Calculated properties

We ran LAK on r2SCAN geometries on a Ga atom (with a share of the trapped electrons; neighbours O at 1.86, 1.91 and 1.92 Å; nearest metal Ga at 2.49 Å; 1.53 Å from the defect) at an O vacancy (charge 0; the missing O was bonded to 3 Ga; nearest metals Ga at 1.5 Å, Ga at 1.5 Å, Ga at 2.4 Å, Ga at 2.9 Å and Ga at 3.3 Å) in a-Ga-Zn-O (cation ratio Ga:Zn = 5:1) (remark: such values missed their lab check; a learned potential made the glass) and found that its C_Q(⁷¹Ga) is -20.4 MHz and its electric field gradient asymmetry parameter is 0.23.